DFT results

Formula	Space group	System	Method	Remark	Result
monoclinic ZnHg2S3	#9	-	MS2	doubtful: it includes the strain energy of another functional's geometry	ΔEf -0.37 eV atom⁻¹
trigonal Ti2N2Se	#164	on the lattice of Ti2N2S	PBEsol	-	elastic stiffness coefficient c33 334.4 GPa; elastic stiffness coefficient c44 119.1 GPa; ν (Hill average) 0.319; longitudinal sound velocity vl (polycrystalline) 7.655 km s⁻¹; vt (polycrystal) 3.949 km s⁻¹; elastic-constant Debye temperature TD 577.7 K
trigonal TiSnPtSe6	#149	at 4 GPa	B3LYP	doubtful: the k-points may have missed a band edge, or a crossing of bands	calculated band gap 0.65 eV
tetragonal Mg3Cd2ZnTe6	#115	+1% uniaxial strain along [001]	PBEsol	-	mean atomic volume 32.6 A^3/atom
monoclinic CHP5O3	#9	-	HSE06+D3	-	calculated lowest direct bandgap 1.786 eV; hole eff. mass (directional harmonic avg.) 1.261 mₑ
orthorhombic BeHg3SeTe3	#38	-	HSE06	-	calculated band gap 0.54 eV
trigonal TiW2O8	#164	on the lattice of ZrW2O8	r²SCAN+rVV10	-	hole eff. mass (directional harmonic avg.) 3.936 mₑ
rhombohedral LaCoH6	#166	-	PBEsol	-	VRH shear modulus G 50.84 GPa; Hill Young's modulus EH 125.0 GPa; elastic stiffness coefficient c11 164.1 GPa; elastic stiffness coefficient c12 41.96 GPa; elastic stiffness coefficient c13 41.90 GPa; elastic stiffness coefficient c33 119.9 GPa